Simulation summary

the reaction CH3OH* → CH2OH* + H* on Ru(0001) precovered with 1.3 PhEt per nm², 1.59 nm² cell, PhEt: ethylbenzene
functional: optB88-vdW//rev-vdW-DF2
remark: not checked against measurements
reaction energy at infinite separation of the adsorbed species: -0.15 eV

amorphous InGaZnO$_4$ cooled from the melt at 3 K/ps, O atom (bonded to 4 Zn; 3.04 Å from the defect) at interstitial H (charge -1; as H on metal; nearest metals Zn at 1.6 Å, Zn at 1.7 Å, Ga at 2.7 Å, In at 2.9 Å and In at 3.3 Å)
functional: HSE06 on r²SCAN geometries
remark: such values missed their lab check; a learned potential made the glass; usually not the lowest form at this charge
¹⁷O quadrupole coupling constant (C_Q): 1.16 MHz

Si dangling bond (backed by two N and one O) with Sb in place of the Si near the interface of Si4O5N2 on Si(001), a-Si$_4$O$_5$N$_2$ side of interface 1, d = 1.9 Å
functional: HSE06
remark: one site in one model
total spin magnetization in charge state 0: 0.00 μB
d$_{min}$ of the Sb atom (bond to O, q = 0): 1.937 Å
IAO charge on the antimony atom (q = 0): 1.38 e

Si(110), with one H on each top Si atom, reaction Si-H* + SiMe3(NMe2) → Si-SiMe3* + HNMe2 (SiMe3(NMe2) = (dimethylamino)trimethylsilane), 1.25 nm² cell
functional: rev-vdW-DF2//r²SCAN+rVV10
remark: not checked against measurements
ΔE$_{rxn}$ (separated reactants → adsorbed products): 0.00 eV
overall reaction energy, separated reactants to separated products: 0.32 eV
gaseous product desorption energy: 0.32 eV

β-Si3N4(0001) with 6.0 OH and 6.0 NH per nm², reaction O-H* + RuCpEt(CO)2 → O-Ru(C5H5)(CO)2* + C2H6 (RuCpEt(CO)2 = dicarbonyl(cyclopentadienyl)(ethyl)ruthenium), 1.50 nm² cell, gas at 10 Pa
functional: transition-state theory on r²SCAN+rVV10
remark: this method missed its lab check on sticking probabilities; the slab has a lower form
k$_B$ T² d ln k/dT for the reaction from the adsorbed state at 250 °C: 1.29 eV
log₁₀ of the Arrhenius prefactor for the surface reaction starting from the adsorbed state, in s⁻¹, at 250 °C: 12.5
base-10 logarithm of the unimolecular rate constant from the adsorbed state in s⁻¹ at 250 °C: 0.1
log10(k_−1/s⁻¹) for the reverse step at 250 °C: -4.3
log10 of the reactive uptake coefficient at 250 °C: -11.4

monoclinic HfO2 (P21/c), interstitial Mo, net spin 1 μB at charge +1 and 0 μB at charge 0
functional: HISS
remark: the spin is unsure
generalised configuration coordinate offset ΔQ between the +1 and 0 charge states: 2.49 amu^½ Å
largest shift in atomic position between the relaxed +1 and 0 charge states: 0.13 Å

hydroxylated α-quartz SiO$_2$(0001) with 9.7 geminal silanols per nm², etch step (*O)2Si(OH)2 + SF4(g) → (*O)2SiF(OH) + SF3(OH)(g) (SF4 replacing OH), periodic surface cell, 1.44 nm² in area
functional: ωB97M-V//r²SCAN+rVV10
remark: r2SCAN+rVV10 missed its lab check on barriers
activation barrier relative to the adsorbed state: 1.01 eV
energy of the transition state relative to the isolated reactants: 0.71 eV
barrier for the reverse step, starting from the adsorbed products: 0.94 eV
E$_a$,overall (largest rise from any state to a later one, incl. desorption): 1.01 eV

atomic O adsorbed on GaN(0001), with three Cl for every four top Ga atoms, 0.95 adsorbates per nm²
functional: r²SCAN+rVV10
remark: not checked against measurements; the slab has an unscreened polarization field; a bond of the surface opens
adsorption energy E$_{ads}$ (negative = exothermic): -2.51 eV
E$_{ads}$ (vs. ½ O$_2$): 0.32 eV

CuAu-ordered Ga$_{0.5}$Al$_{0.5}$As (P$\bar{4}$m2), Cl$_\text{As}$ center, alloy with an ordered atomic arrangement
functional: DD-RSH-CAM
remark: this charge state isn't settled
nearest-neighbour Cl–Al distance, charge state +2: 2.43 Å
Δr(Cl) from the lattice site, q = +2: 0.24 Å
nearest-neighbour Cl–Al distance, charge state 0: 2.30 Å
Δr(Cl) from the lattice site, q = 0: 1.05 Å
nearest-neighbour Cl–Al distance, charge state -1: 2.29 Å
Δr(Cl) from the lattice site, q = -1: 1.13 Å

Mo(110) slab with a p(2×1) array of O adatoms in threefold-coordinated hollows (½ monolayer), C atom (bonded to 3 H and S) of intact adsorbed MeSH, adsorbate coverage of 0.89 per nm²
functional: RPBE ΔSCF on r²SCAN+rVV10 geometries
remark: not checked against measurements; at best metastable, as a reacted form is lower
core-level C 1s binding-energy shift (relative to C bonded to 3 H and S in gaseous MeSH, after adding the adsorbate-free surface's work function): -1.44 eV

(100)-oriented freestanding β-Ga$_2$O$_3$ (C2/m) film 6 cation layers thick, indexed on a 12.2 × 3.0 × 5.8 Å cell, 2×1 cell, with 2 × (O replaced by 2 F) on each face per 35 Å² cell
functional: r²SCAN+rVV10
remark: not checked against measurements
interlayer relaxation between cation layers 1 and 2 relative to the bulk (numbered from the surface, averaged over both faces): 0.5 %
interlayer relaxation between cation layers 2 and 3 relative to the bulk (numbered from the surface, averaged over both faces): -0.2 %
interlayer relaxation between cation layers 3 and 4 relative to the bulk (numbered from the surface, averaged over both faces): 0.0 %

Cu(111) (clean surface), reaction [C2H3O2]* + HfCl4 → Cl* + [C2H3O2]HfCl3* at a full inhibitor layer of acetic acid (bound by AcOH → C2H3O2* + ½ H2; 6.7 per nm²), less one molecule per cell,, 1.48 nm² surface unit cell, gas-phase pressure of 10 Pa
functional: transition-state theory on optB88-vdW//r²SCAN+rVV10
remark: not checked against measurements; a higher saddle may lie on the way; from a constrained structure, not a true saddle; the product can fall back, so it assumes a further step that takes 1 s; with estimated vibrations
log10(r$_{net}$ / s⁻¹) per site at 150 °C, competing reactions neglected: -4.4
log10(r$_{net}$ / s⁻¹) per site at 250 °C, competing reactions neglected: -3.5
log10(r$_{net}$ / s⁻¹) per site at 350 °C, competing reactions neglected: -3.0

amorphous mixed oxide of indium, gallium and zinc in the atomic proportions 1:4:1, In atom (neighbours O at 2.15, 2.17, 2.18, 2.19 and 2.20 Å; nearest metal Ga at 3.06 Å; 4.1 Å from the defect) at an O vacancy (charge +1; the missing O was bonded to 1 In and 2 Ga; nearest metals In at 1.6 Å, Ga at 2.6 Å, Ga at 3.1 Å, Zn at 3.3 Å and Ga at 3.4 Å)
functional: HSE06 on r²SCAN geometries
remark: a learned potential made the glass; this form is never the stable one in HSE06
spin-up minus spin-down s-electron count in the atomic PAW sphere: 0.004 electrons
p-orbital spin population in the atom's PAW sphere: 0.000 electrons
d-orbital spin population in the atom's PAW sphere: 0.001 electrons

Bi(OtBu)3 adsorbed on hydroxylated α-Al2O3(0001), with 15.3 bridging OH per nm², coverage 0.73 per nm², intact
functional: r²SCAN+rVV10
surface preparation energy (distortion to the adsorption geometry): 0.37 eV
distortion energy of the adsorbate, E$_{dist}$,ads: 0.28 eV
interaction energy of the deformed adsorbate and surface: -2.36 eV
adsorption energy contribution from nonlocal vdW correlation: -0.85 eV

single tin atom substituted into the rhodium lattice 5.2 Å beneath the (110) face
functional: RPBE on rescaled rev-vdW-DF2 geometries
remark: the same calculation in rev-vdW-DF2 missed its lab check on pure metals; run without spin, though it may be magnetic
substitution energy E$_{sub}$ (Sn from solid α-Sn, Rh to solid Rh): -0.51 eV

cubic platinum (Fm$\bar{3}$m), Mo$_\text{Pt}$ center
functional: PBEsol
remark: this method missed its lab check
change in defect formation energy at -1.5% volumetric strain under hydrostatic deformation: -8 meV
change in defect formation energy at +1.5% volumetric strain under hydrostatic deformation: 8 meV
strain-induced change in formation energy, (111) biaxial strain of -2%: 50 meV
strain-induced change in formation energy, (111) biaxial strain of +2%: 68 meV
ΔE^f (σ ∥ [100], ε = -1%): 1 meV
ΔE^f (σ ∥ [100], ε = +1%): 2 meV

gaseous RuH(CO)2, name: dicarbonylhydridoruthenium
functional: ωB97X-D3(BJ)
energy of zero-point vibrations: 0.628 eV
lowest harmonic frequency: 74 cm^-1
maximum harmonic wavenumber ν̃_max: 2189 cm^-1

2H-MoTe2 (P63/mmc) with P on 2.08% of the Te sites (5.4×10²⁰ cm⁻³), bulk layered crystal, periodic array of neutral dopants, at the undoped r2SCAN+rVV10 lattice, no spin-orbit coupling
functional: LAK on r²SCAN+rVV10 geometries
remark: not checked against measurements; its carriers are neither clearly free nor bound; the valence band edge is ill-defined
ΔE on doping, lowest split VBM level (minority spin): -0.179 eV
spectral weight of the lowest-lying minority-spin level derived from the valence-band edge: 51 %
dopant-induced shift ΔE of the second-lowest sublevel of the minority-spin valence-band edge: 0.355 eV
minority-spin spectral weight carried by the second-lowest level arising from the splitting of the valence band maximum (VBM): 46 %

CsCl-type RuAl(110) / about 10 Å of melt-quenched TiN / CsCl-type RuAl(110) junction, ground state among 3 small samples only, first-named layer at the bottom, close-packed rows parallel across the stack
functional: LAK + Landauer transport
remark: the same calculation in r2SCAN missed its lab check on sharp joins of pure metals; a learned potential made the glass
RA: 5.80 fΩ m²
mean electron reflection probability: 88.7 %
area-normalized Landauer conductance: 0.1529 ×10¹⁵ S/m²